At the r²SCAN+rVV10 level, Rb3TlCl4 (No. 123) shows a mass per unit volume of 4.35 g/cc, an energy above the convex hull of competing phases of 2 meV/atom and a cohesive energy of 3.27 eV/atom.